Relaxed structures from a DFT study of Cr on Si's site at the C core of the Frank partial of vacancy type in SiC (P63mc)

They can include metastable forms and reference structures, such as a clean host or a free molecule. Learned potentials proposed many of the starting structures, and made any amorphous part.

The defect in the dipole's cell (C360CrSi359, charge -1, net moment 3 μB), relaxed in r2SCAN:
720
Lattice="15.9459 -19.0004 0.0069 16.0182 19.0004 0.1043 0 0 12.3107" pbc="T T T"
Si 19.474 -8.433 0.047
C 14.193 -6.486 0.048
C 21.253 -8.997 0.051
C 19.48 -6.546 0.067
Si 15.98 -5.927 0.064
Si 21.235 -5.862 0.071
C 16.025 -4.057 0.096
C 21.25 -3.999 0.088
C 10.699 -3.71 0.064
Si 17.79 -3.434 0.1
Si 12.535 -3.325 0.097
C 17.863 -1.563 0.132
Si 16.124 -0.931 0.145
Si 21.352 -0.906 0.13
C 9.02 2.882 0.098
C 14.291 3.414 0.147
C 19.49 3.42 0.136
Si 10.728 3.741 0.135
Si 21.252 3.978 0.128
Si 16.031 4.057 0.137
C 10.698 5.611 0.105
Si 7.127 5.747 0.063
C 21.278 5.845 0.1
C 16.011 5.932 0.113
Si 12.46 6.379 0.109
Si 17.773 6.568 0.106
C 7.13 7.655 0.063
C 12.471 8.259 0.092
C 17.769 8.462 0.087
Si 10.662 8.686 0.083
Si 15.994 9.079 0.087
C 10.664 10.567 0.066
C 12.652 -1.496 0.176
Si 10.938 -0.816 0.202
C 16.111 0.933 0.17
C 21.255 0.918 0.238
C 11.009 0.963 0.237
Si 19.53 1.548 0.183
Si 14.376 1.554 0.186
Cr 9.028 0.879 0.487
Si 6.377 0.246 1.289
C 7.989 -3.333 1.43
Si 4.46 -2.311 1.431
C 4.508 -0.357 1.361
Si 0.793 0.323 1.439
C 25.278 0.461 1.429
C 16.789 -16.754 1.48
C 18.623 -14.202 1.525
C 13.238 -14.037 1.51
Si 15.034 -13.489 1.52
C 15.045 -11.569 1.546
C 9.733 -11.1 1.523
Si 13.287 -10.822 1.54
C 7.945 -8.391 1.506
Si 11.513 -8.148 1.541
C 6.161 -5.683 1.484
Si 7.966 -5.238 1.472
C 2.631 -2.903 1.454
Si 27.19 0.527 1.522
C 6.361 2.277 1.494
Si 2.669 2.876 1.478
Si 20.412 -13.521 1.55
C 20.404 -11.59 1.574
Si 18.61 -10.996 1.563
C 18.599 -9.097 1.58
C 13.266 -8.929 1.556
C 23.925 -8.746 1.601
Si 16.83 -8.455 1.576
Si 22.119 -8.304 1.595
C 16.842 -6.566 1.599
C 22.117 -6.437 1.607
C 11.516 -6.264 1.558
Si 18.609 -5.934 1.608
Si 13.335 -5.827 1.588
Si 23.865 -5.706 1.602
C 18.642 -4.063 1.633
C 13.388 -3.977 1.629
C 23.842 -3.889 1.602
Si 15.175 -3.413 1.639
Si 20.394 -3.401 1.633
Si 9.805 -3.012 1.601
Si 25.491 -2.964 1.598
C 29.112 -2.932 1.58
Si 24.223 -1.086 1.562
C 30.902 -0.306 1.557
C 27.373 2.521 1.579
Si 29.189 3.025 1.588
Si 8.067 3.297 1.61
Si 23.881 3.789 1.587
C 8.037 5.218 1.613
C 23.935 5.642 1.599
C 18.641 5.93 1.648
Si 25.756 5.998 1.611
Si 9.784 6.1 1.635
Si 15.127 6.538 1.649
Si 20.419 6.5 1.637
C 9.8 7.985 1.624
Si 7.985 8.376 1.603
C 15.125 8.425 1.63
C 20.419 8.386 1.621
Si 23.995 8.716 1.614
Si 13.331 8.945 1.627
Si 18.657 9.072 1.622
C 13.32 10.845 1.609
C 18.642 10.973 1.607
Si 11.511 11.304 1.603
Si 22.201 11.406 1.606
Si 16.859 11.632 1.606
C 11.496 13.219 1.593
C 16.842 13.555 1.589
Si 13.217 14.092 1.588
Si 18.638 14.171 1.583
Si 14.973 16.756 1.567
C 15.259 -1.549 1.68
C 20.484 -1.543 1.664
Si 13.529 -0.906 1.705
Si 18.726 -0.934 1.673
C 13.54 0.934 1.732
C 18.68 0.929 1.715
Si 16.949 1.563 1.705
C 11.677 3.334 1.692
C 16.892 3.44 1.678
C 22.095 3.354 1.669
Si 13.407 3.993 1.682
Si 18.642 4.052 1.672
C 13.373 5.846 1.653
C 9.875 -1.159 1.777
Si 11.79 1.519 1.764
Si 22.178 1.498 1.807
C 8.659 -0.164 2.202
C 7.235 -0.63 2.689
Si 7.149 -2.556 2.933
Si 3.567 0.304 2.933
Si 24.469 1.266 2.928
C 14.047 -16.692 3.018
Si 15.876 -16.099 3.024
Si 8.847 -7.856 3.046
C 8.83 -5.956 3.027
Si 5.301 -4.966 3.016
C 5.326 -3.031 2.982
C 1.724 -0.327 2.968
C 3.592 2.235 3.01
Si 5.41 2.907 3.038
C 15.918 -14.173 3.054
Si 17.716 -13.557 3.067
Si 12.384 -13.299 3.053
C 17.72 -11.637 3.095
C 12.387 -11.383 3.075
Si 15.944 -10.969 3.089
Si 21.268 -10.885 3.121
Si 10.638 -10.573 3.065
C 15.936 -9.073 3.108
C 21.253 -8.997 3.129
C 10.601 -8.679 3.074
Si 14.178 -8.364 3.101
Si 19.474 -8.433 3.125
Si 24.799 -8.036 3.141
C 14.193 -6.485 3.124
C 19.48 -6.546 3.144
C 24.8 -6.167 3.14
Si 15.98 -5.927 3.14
Si 21.235 -5.862 3.148
Si 10.656 -5.57 3.095
Si 26.52 -5.258 3.139
C 10.699 -3.7 3.139
Si 22.99 -3.31 3.14
C 26.492 -3.331 3.134
Si 28.159 -2.327 3.115
C 23.151 -1.418 3.124
C 28.074 -0.271 3.076
Si 29.963 0.354 3.096
C 24.705 3.095 3.109
Si 26.544 3.319 3.125
C 5.389 4.869 3.082
C 26.606 5.247 3.147
Si 7.124 5.744 3.139
Si 23.077 6.321 3.146
C 7.13 7.653 3.14
C 10.664 10.567 3.143
C 21.303 10.84 3.147
C 15.975 10.981 3.148
Si 14.175 11.555 3.144
Si 19.535 11.578 3.144
C 14.148 13.495 3.129
C 19.521 13.495 3.126
Si 15.928 14.187 3.125
C 15.905 16.116 3.108
Si 17.727 16.748 3.096
C 16.025 -4.057 3.171
C 21.25 -3.999 3.165
Si 17.79 -3.434 3.176
Si 12.54 -3.33 3.172
C 17.862 -1.563 3.208
C 12.665 -1.503 3.245
Si 16.122 -0.931 3.218
Si 21.352 -0.906 3.207
C 16.108 0.932 3.244
C 8.988 2.873 3.197
C 14.29 3.413 3.225
C 19.49 3.42 3.213
Si 10.736 3.754 3.219
Si 21.252 3.978 3.205
Si 16.031 4.057 3.214
C 10.69 5.612 3.187
C 21.278 5.845 3.177
C 16.011 5.931 3.191
Si 12.46 6.379 3.188
Si 17.773 6.568 3.184
C 23.078 8.199 3.151
C 12.47 8.257 3.17
C 17.769 8.462 3.165
Si 10.661 8.686 3.16
Si 21.322 8.948 3.157
Si 15.993 9.078 3.165
Si 10.952 -0.855 3.288
C 11.023 0.927 3.345
C 21.255 0.918 3.315
Si 19.53 1.547 3.259
Si 14.373 1.554 3.259
Si 9.211 1.039 3.498
Si 6.329 0.206 4.334
C 4.481 -0.369 4.443
C 7.991 -3.333 4.502
C 2.622 -2.908 4.534
Si 4.446 -2.32 4.51
Si 0.79 0.322 4.518
C 25.278 0.461 4.507
C 16.787 -16.754 4.558
C 18.622 -14.202 4.603
C 13.238 -14.037 4.587
Si 15.034 -13.489 4.597
Si 20.41 -13.519 4.628
C 15.045 -11.569 4.623
C 9.733 -11.101 4.601
Si 18.61 -10.996 4.641
Si 13.287 -10.822 4.617
C 13.266 -8.928 4.633
C 7.945 -8.392 4.584
Si 11.513 -8.147 4.618
C 11.516 -6.263 4.633
C 6.161 -5.684 4.561
Si 7.967 -5.236 4.551
Si 24.223 -1.086 4.639
C 30.9 -0.307 4.635
Si 27.189 0.527 4.6
C 6.349 2.276 4.565
Si 2.667 2.876 4.556
Si 14.972 16.755 4.645
C 20.404 -11.589 4.652
C 18.598 -9.096 4.658
C 23.925 -8.745 4.678
Si 16.83 -8.455 4.653
Si 22.119 -8.303 4.672
C 16.842 -6.566 4.676
C 22.117 -6.437 4.685
Si 18.609 -5.934 4.686
Si 13.337 -5.829 4.665
Si 23.865 -5.706 4.68
C 18.642 -4.063 4.709
C 13.391 -3.979 4.705
C 23.842 -3.888 4.679
Si 15.177 -3.415 4.715
Si 20.395 -3.401 4.71
Si 9.809 -3.01 4.685
Si 25.491 -2.964 4.675
C 29.112 -2.933 4.657
C 20.484 -1.544 4.741
Si 18.726 -0.934 4.749
C 27.373 2.521 4.657
Si 29.189 3.024 4.666
Si 8.037 3.311 4.71
C 22.095 3.354 4.747
Si 23.881 3.789 4.664
Si 18.643 4.052 4.749
C 8.031 5.221 4.694
C 23.936 5.642 4.676
C 13.372 5.844 4.731
C 18.641 5.93 4.726
Si 25.756 5.998 4.689
Si 9.78 6.102 4.717
Si 15.127 6.537 4.727
Si 20.419 6.5 4.715
C 9.799 7.985 4.702
Si 7.984 8.377 4.681
C 15.124 8.424 4.708
C 20.418 8.386 4.699
Si 23.995 8.716 4.692
Si 13.33 8.945 4.705
Si 18.657 9.072 4.701
C 13.32 10.844 4.686
C 18.641 10.971 4.687
Si 11.511 11.304 4.681
Si 22.201 11.406 4.684
Si 16.857 11.631 4.684
C 11.496 13.219 4.671
C 16.839 13.553 4.668
Si 13.217 14.092 4.666
Si 18.634 14.166 4.661
C 15.264 -1.551 4.756
Si 13.537 -0.911 4.781
C 13.555 0.93 4.811
C 18.68 0.928 4.79
Si 16.949 1.562 4.78
C 11.677 3.325 4.769
C 16.893 3.44 4.755
Si 13.41 3.993 4.759
C 9.935 -1.176 4.869
Si 11.819 1.511 4.86
Si 22.178 1.498 4.884
C 8.756 -0.075 5.151
C 7.279 -0.566 5.713
Si 7.175 -2.519 5.995
C 1.72 -0.327 6.048
Si 3.561 0.301 6.013
Si 24.469 1.265 6.006
C 14.047 -16.692 6.097
Si 15.876 -16.1 6.103
C 15.918 -14.173 6.132
Si 17.716 -13.557 6.145
Si 12.384 -13.299 6.13
Si 10.638 -10.573 6.142
Si 8.847 -7.855 6.124
C 8.831 -5.955 6.105
Si 5.31 -4.955 6.093
C 5.342 -3.011 6.057
C 3.589 2.234 6.087
Si 5.406 2.905 6.112
C 17.72 -11.637 6.173
C 12.387 -11.383 6.152
Si 15.944 -10.969 6.167
Si 21.266 -10.884 6.199
C 15.936 -9.073 6.186
C 21.252 -8.996 6.206
C 10.601 -8.679 6.151
Si 14.178 -8.365 6.178
Si 19.473 -8.433 6.202
Si 24.799 -8.036 6.219
C 14.194 -6.486 6.201
C 19.479 -6.546 6.222
C 24.8 -6.167 6.218
Si 15.98 -5.927 6.218
Si 21.235 -5.862 6.226
Si 10.659 -5.573 6.173
Si 26.52 -5.258 6.216
C 16.026 -4.058 6.249
C 21.25 -3.998 6.243
C 10.704 -3.708 6.218
Si 12.545 -3.334 6.25
Si 22.989 -3.31 6.218
C 26.492 -3.331 6.212
Si 28.159 -2.327 6.193
C 23.151 -1.418 6.202
C 28.074 -0.27 6.154
Si 29.964 0.354 6.174
C 24.705 3.095 6.187
Si 26.544 3.319 6.203
C 5.386 4.87 6.16
C 26.606 5.247 6.225
Si 7.12 5.749 6.22
Si 23.077 6.321 6.224
C 7.128 7.656 6.218
C 23.078 8.199 6.229
C 12.469 8.257 6.247
C 17.769 8.462 6.244
Si 10.661 8.687 6.238
Si 21.322 8.948 6.235
Si 15.993 9.078 6.243
C 10.664 10.567 6.221
C 21.303 10.841 6.225
C 15.975 10.981 6.226
Si 14.175 11.555 6.222
Si 19.538 11.581 6.222
C 14.147 13.495 6.207
C 19.527 13.502 6.204
Si 15.927 14.187 6.203
C 15.904 16.116 6.186
Si 17.725 16.747 6.175
Si 17.792 -3.435 6.253
C 17.866 -1.564 6.285
C 12.684 -1.508 6.326
Si 16.128 -0.933 6.295
Si 21.352 -0.906 6.285
C 16.116 0.931 6.321
Si 19.53 1.547 6.336
Si 14.384 1.553 6.338
C 8.989 2.868 6.273
C 14.293 3.413 6.301
C 19.49 3.42 6.29
Si 10.735 3.751 6.298
Si 21.252 3.978 6.283
Si 16.033 4.057 6.292
C 10.69 5.61 6.264
C 21.278 5.845 6.255
C 16.011 5.931 6.268
Si 12.46 6.379 6.266
Si 17.773 6.568 6.262
Si 10.975 -0.864 6.373
C 11.042 0.924 6.429
C 21.255 0.918 6.392
Si 9.225 1.029 6.561
Si 6.358 0.231 7.395
C 4.497 -0.36 7.515
C 16.788 -16.754 7.637
C 6.164 -5.679 7.638
Si 7.969 -5.229 7.626
C 7.997 -3.321 7.574
C 2.629 -2.904 7.611
Si 4.456 -2.309 7.585
Si 0.793 0.322 7.598
C 25.278 0.461 7.585
C 6.353 2.285 7.641
Si 2.668 2.876 7.635
C 18.622 -14.202 7.681
C 13.238 -14.037 7.665
Si 15.034 -13.489 7.675
Si 20.409 -13.519 7.706
C 15.045 -11.569 7.701
C 20.403 -11.589 7.73
C 9.733 -11.1 7.679
Si 18.609 -10.996 7.718
Si 13.288 -10.823 7.695
C 18.598 -9.096 7.735
C 13.267 -8.929 7.711
Si 16.83 -8.455 7.731
C 7.945 -8.391 7.662
Si 11.514 -8.15 7.695
C 11.519 -6.268 7.71
Si 13.338 -5.831 7.743
C 29.112 -2.932 7.736
Si 24.223 -1.086 7.717
C 30.902 -0.306 7.714
Si 27.19 0.527 7.678
C 27.373 2.521 7.734
Si 29.189 3.024 7.744
Si 23.881 3.789 7.742
C 11.496 13.219 7.749
C 16.842 13.555 7.745
Si 13.217 14.092 7.744
Si 18.638 14.171 7.738
Si 14.973 16.756 7.724
C 23.925 -8.744 7.756
Si 22.118 -8.303 7.75
C 16.841 -6.566 7.755
C 22.116 -6.436 7.763
Si 18.608 -5.934 7.764
Si 23.865 -5.706 7.757
C 18.642 -4.063 7.788
C 13.395 -3.982 7.783
C 23.842 -3.888 7.757
Si 15.181 -3.416 7.794
Si 20.394 -3.401 7.788
Si 9.817 -3.011 7.76
Si 25.491 -2.964 7.753
C 15.275 -1.553 7.834
C 20.484 -1.544 7.82
Si 18.726 -0.934 7.828
Si 8.041 3.313 7.787
C 11.682 3.327 7.845
C 16.894 3.439 7.833
C 22.094 3.354 7.824
Si 13.413 3.994 7.837
Si 18.643 4.052 7.827
C 8.031 5.223 7.77
C 23.936 5.642 7.754
C 13.374 5.845 7.808
C 18.642 5.93 7.803
Si 25.756 5.998 7.766
Si 9.78 6.104 7.795
Si 15.128 6.538 7.804
Si 20.419 6.5 7.793
C 9.798 7.987 7.779
Si 7.983 8.379 7.759
C 15.124 8.425 7.786
C 20.419 8.386 7.777
Si 23.995 8.717 7.769
Si 13.331 8.945 7.783
Si 18.657 9.073 7.779
C 13.32 10.845 7.764
C 18.642 10.974 7.764
Si 11.511 11.305 7.758
Si 22.202 11.409 7.761
Si 16.859 11.632 7.761
C 9.947 -1.176 7.942
Si 13.551 -0.912 7.859
C 13.569 0.929 7.888
C 18.682 0.928 7.869
Si 11.835 1.514 7.938
Si 16.951 1.562 7.86
Si 22.177 1.497 7.962
C 8.767 -0.064 8.206
C 7.287 -0.555 8.783
C 5.348 -3.006 9.133
Si 7.181 -2.511 9.067
C 1.731 -0.325 9.127
Si 3.581 0.304 9.09
Si 24.469 1.266 9.083
C 14.047 -16.692 9.175
Si 15.876 -16.099 9.181
C 15.918 -14.173 9.21
Si 17.716 -13.557 9.223
Si 12.384 -13.299 9.208
C 12.387 -11.383 9.23
Si 15.944 -10.969 9.245
Si 10.638 -10.572 9.22
C 10.601 -8.678 9.229
Si 8.847 -7.854 9.201
C 8.832 -5.952 9.181
Si 10.661 -5.578 9.248
Si 5.313 -4.951 9.169
C 28.074 -0.27 9.232
C 3.595 2.236 9.166
Si 5.412 2.909 9.189
C 5.388 4.871 9.238
C 17.72 -11.637 9.251
Si 21.266 -10.883 9.277
C 15.936 -9.073 9.264
C 21.252 -8.996 9.284
Si 14.178 -8.364 9.257
Si 19.473 -8.433 9.28
Si 24.799 -8.036 9.297
C 14.193 -6.485 9.281
C 19.479 -6.546 9.3
C 24.8 -6.166 9.296
Si 15.98 -5.927 9.297
Si 21.235 -5.862 9.304
Si 26.52 -5.258 9.294
C 16.025 -4.057 9.33
C 21.25 -3.998 9.321
C 10.711 -3.716 9.289
Si 17.791 -3.435 9.333
Si 12.55 -3.336 9.326
Si 22.989 -3.31 9.296
C 26.492 -3.331 9.29
Si 28.159 -2.327 9.271
C 23.151 -1.418 9.279
Si 29.964 0.354 9.252
C 8.996 2.874 9.347
C 24.705 3.095 9.264
Si 26.544 3.32 9.28
C 26.606 5.247 9.303
C 10.692 5.614 9.339
Si 7.122 5.751 9.297
C 21.278 5.845 9.333
C 16.012 5.932 9.346
Si 23.077 6.321 9.301
Si 12.461 6.38 9.343
Si 17.774 6.569 9.339
C 7.128 7.658 9.294
C 23.078 8.2 9.307
C 12.47 8.258 9.325
C 17.77 8.463 9.321
Si 10.661 8.687 9.316
Si 21.323 8.949 9.312
Si 15.994 9.079 9.321
C 10.664 10.568 9.299
C 21.304 10.843 9.302
C 15.975 10.983 9.304
Si 14.175 11.556 9.3
Si 19.539 11.583 9.299
C 14.149 13.496 9.285
C 19.53 13.505 9.281
Si 15.93 14.189 9.281
C 15.908 16.118 9.264
Si 17.732 16.75 9.253
C 17.865 -1.564 9.366
C 12.696 -1.512 9.4
Si 10.996 -0.865 9.436
Si 16.126 -0.932 9.378
Si 21.352 -0.906 9.363
C 16.117 0.931 9.402
Si 19.53 1.547 9.415
Si 14.386 1.553 9.42
C 14.295 3.414 9.379
C 19.49 3.42 9.369
Si 10.742 3.757 9.374
Si 21.252 3.978 9.361
Si 16.034 4.057 9.369
C 11.06 0.922 9.497
C 21.255 0.918 9.471
Si 9.254 1.044 9.62
Si 6.386 0.256 10.484
C 4.523 -0.357 10.6
C 16.79 -16.753 10.714
C 13.238 -14.037 10.743
C 7.945 -8.39 10.739
C 6.165 -5.677 10.715
Si 7.969 -5.228 10.704
C 8 -3.317 10.654
C 2.636 -2.9 10.689
Si 4.466 -2.306 10.663
Si 0.796 0.323 10.674
C 25.278 0.461 10.662
C 6.364 2.287 10.719
Si 2.67 2.877 10.712
C 18.623 -14.201 10.759
Si 15.034 -13.489 10.753
Si 20.412 -13.52 10.785
C 15.045 -11.569 10.779
C 20.405 -11.59 10.808
C 9.733 -11.1 10.756
Si 18.61 -10.996 10.796
Si 13.287 -10.823 10.773
C 18.598 -9.096 10.813
C 13.266 -8.929 10.789
C 23.925 -8.745 10.834
Si 16.83 -8.455 10.809
Si 22.119 -8.303 10.828
Si 11.514 -8.149 10.774
C 16.842 -6.566 10.833
C 22.117 -6.436 10.84
C 11.517 -6.265 10.79
Si 18.609 -5.934 10.842
Si 13.336 -5.828 10.823
Si 23.865 -5.706 10.835
C 23.842 -3.888 10.835
Si 9.825 -3.03 10.827
Si 25.491 -2.964 10.831
C 29.113 -2.932 10.813
Si 24.223 -1.086 10.795
C 30.903 -0.306 10.791
Si 27.189 0.527 10.755
C 27.373 2.521 10.812
Si 29.189 3.025 10.822
Si 23.881 3.789 10.82
C 8.033 5.228 10.843
C 23.936 5.642 10.832
Si 25.756 5.998 10.844
Si 7.984 8.377 10.837
Si 23.995 8.717 10.847
C 13.32 10.845 10.841
C 18.643 10.975 10.841
Si 11.511 11.305 10.836
Si 22.203 11.41 10.839
Si 16.86 11.633 10.839
C 11.496 13.219 10.826
C 16.844 13.557 10.822
Si 13.217 14.093 10.821
Si 18.641 14.174 10.816
Si 14.974 16.757 10.801
C 18.642 -4.063 10.866
C 13.39 -3.978 10.867
Si 15.176 -3.414 10.874
Si 20.394 -3.401 10.866
C 15.264 -1.55 10.918
C 20.484 -1.544 10.898
Si 13.537 -0.906 10.945
Si 18.726 -0.934 10.907
C 18.681 0.928 10.949
Si 16.95 1.562 10.94
Si 8.064 3.313 10.874
C 11.687 3.338 10.915
C 16.893 3.44 10.912
C 22.094 3.354 10.902
Si 13.413 3.997 10.913
Si 18.643 4.052 10.905
C 13.376 5.848 10.885
C 18.642 5.93 10.881
Si 9.783 6.103 10.874
Si 15.129 6.539 10.882
Si 20.419 6.5 10.87
C 9.799 7.987 10.856
C 15.125 8.426 10.863
C 20.419 8.387 10.854
Si 13.331 8.945 10.86
Si 18.658 9.074 10.856
C 9.962 -1.203 10.984
C 13.561 0.933 10.966
Si 11.821 1.526 11.018
Si 22.177 1.498 11.04
C 8.825 -0.131 11.185
C 7.384 -0.525 11.88
Si 5.317 -4.95 12.248
C 5.36 -2.996 12.212
Si 7.202 -2.517 12.164
C 1.73 -0.325 12.202
Si 3.579 0.306 12.166
Si 24.469 1.265 12.161
C 3.596 2.236 12.242
C 14.047 -16.692 12.252
Si 15.876 -16.099 12.258
C 15.918 -14.173 12.287
Si 17.716 -13.557 12.3
Si 12.384 -13.299 12.286
C 17.72 -11.637 12.328
C 12.387 -11.383 12.308
Si 15.944 -10.969 12.323
Si 10.638 -10.572 12.298
C 15.936 -9.073 12.342
C 10.601 -8.678 12.307
Si 14.178 -8.364 12.334
Si 8.846 -7.855 12.278
C 8.829 -5.955 12.259
Si 10.657 -5.575 12.33
Si 28.16 -2.327 12.348
C 28.074 -0.27 12.309
Si 29.964 0.354 12.329
Si 5.416 2.903 12.267
C 24.705 3.095 12.342
C 5.392 4.866 12.317
C 15.908 16.118 12.341
Si 17.731 16.751 12.329
Si 21.268 -10.885 12.355
Si 24.799 -8.036 12.374
C 24.8 -6.167 12.373
Si 26.52 -5.258 12.372
Si 22.989 -3.31 12.374
C 26.492 -3.331 12.367
C 23.151 -1.418 12.357
Si 26.544 3.32 12.358
C 26.606 5.247 12.38
Si 23.077 6.321 12.379
C 23.078 8.2 12.384
Si 21.323 8.949 12.39
C 21.304 10.842 12.379
C 15.975 10.983 12.381
Si 14.175 11.556 12.377
Si 19.54 11.584 12.377
C 14.149 13.496 12.362
C 19.532 13.508 12.359
Si 15.929 14.189 12.358
